First-principles data

With PBE, we obtain for CuHfTiBi<sub>3</sub> (Pmm2) (+6.75% shear strain between [001] and [100]) an electronic density of states near the Fermi level (within about 0.2 eV) of 0.660 states/eV per atom. With rev-vdW-DF2, we obtain for Mn3GeO4 (Cm) (+1% uniaxial strain along [010]) an electronic density of states near the Fermi level (within about 0.2 eV) of 0.455 states/eV per atom, a spin polarization around the Fermi energy of -0.75 %, a largest single-site spin moment (m<sub>max</sub>) of 4.199 μB, an E<sub>strained</sub> − E<sub>unstrained</sub> of 0.376 meV atom⁻¹ and an applied uniaxial stress (σ > 0 for tension) of 1.142 GPa. With LDA, we obtain for FeCoPt (C2/m) (+1% biaxial strain in the (100) plane) an electronic density of states near the Fermi level (within about 0.2 eV) of 1.071 states/eV per atom, a spin polarization around the Fermi energy of -42.78 %, a largest single-site spin moment (m<sub>max</sub>) of 2.679 μB, an E<sub>strained</sub> − E<sub>unstrained</sub> of 2.776 meV atom⁻¹ and a mean in-plane stress σ<sub>∥</sub> (positive = tensile) of 4.160 GPa. Calculations on Sc<sub>2</sub>Al (P6<sub>3</sub>/mmc) with PBEsol yield an electronic density of states near the Fermi level (within about 0.2 eV) of 1.311 states/eV per atom. Calculations on Sc<sub>4</sub>GeAlC<sub>2</sub> (P-6m2) with PBE yield an electronic density of states near the Fermi level (within about 0.2 eV) of 0.420 states/eV per atom. With PBEsol, we obtain for Bi2RuAlO6 (Fm-3m) (at 4 GPa) an electronic density of states near the Fermi level (within about 0.2 eV) of 0.430 states/eV per atom and a spin polarization around the Fermi energy of -15.76 %. Calculations on Zr<sub>6</sub>FeTe<sub>2</sub> (P-62m) with r2SCAN yield an electronic density of states near the Fermi level (within about 0.2 eV) of 0.794 states/eV per atom. With r2SCAN, we obtain for Fe6GeSi (P4/mmm) an electronic density of states near the Fermi level (within about 0.2 eV) of 0.447 states/eV per atom, a spin polarization around the Fermi energy of 1.73 % and a largest single-site spin moment (m<sub>max</sub>) of 2.663 μB. With vdW-DF-C09, we obtain for tetragonal CrB (+4.5% shear strain between [110] and [001]) an electronic density of states near the Fermi level (within about 0.2 eV) of 0.534 states/eV per atom. With PBEsol, we obtain for B2 NiAl (+3% shear strain between [110] and [001]) an electronic density of states near the Fermi level (within about 0.2 eV) of 0.412 states/eV per atom, a Fermi velocity averaged over the Fermi surface of 7.326 10⁵ m/s, an E<sub>strained</sub> − E<sub>unstrained</sub> of 4.145 meV atom⁻¹ and a tangential stress of 3.796 GPa. With PBE, we obtain for a 2D form of NbSSe (+0.75% biaxial strain in its plane) an electronic density of states near the Fermi level (within about 0.2 eV) of 0.950 states/eV per atom, an E<sub>strained</sub> − E<sub>unstrained</sub> of 1.240 meV atom⁻¹ and an average in-plane stress σ<sub>2D</sub> (+ tensile, − compressive) of 0.963 N/m. Calculations on Ba<sub>3</sub>SrBi<sub>2</sub> (Immm) (+1.5% biaxial strain in the (010) plane, other dimensions held) with LDA yield an electronic density of states near the Fermi level (within about 0.2 eV) of 0.352 states/eV per atom. Calculations on FeNi (Pm-3m) with PBEsol yield an electronic density of states near the Fermi level (within about 0.2 eV) of 1.597 states/eV per atom, a Fermi velocity averaged over the Fermi surface of 2.603 10⁵ m/s, a spin polarization around the Fermi energy of -79.15 % and a largest single-site spin moment (m<sub>max</sub>) of 2.725 μB. When Fe0.5Ni0.5 (alloy, Fm-3m) is measured, the ordered moment is 2.54 μB (single crystal, for Fe, 300 K, disordered, neutron scattering). Calculations on CoNi<sub>2</sub>Si<sub>6</sub> (Immm) (-1.5% biaxial strain in the (001) plane) with LDA yield an electronic density of states near the Fermi level (within about 0.2 eV) of 0.139 states/eV per atom, an E<sub>strained</sub> − E<sub>unstrained</sub> of 6.388 meV atom⁻¹ and a mean in-plane stress σ<sub>∥</sub> (positive = tensile) of -5.436 GPa. With revPBE, we obtain for Hg<sub>2</sub>SeTe (R-3m) (at 1 GPa) an electronic density of states near the Fermi level (within about 0.2 eV) of 0.586 states/eV per atom and a Fermi velocity averaged over the Fermi surface of 6.168 10⁵ m/s. With rSCAN, we obtain for ZrTi2PdSi4 (Pm) an electronic density of states near the Fermi level (within about 0.2 eV) of 0.575 states/eV per atom.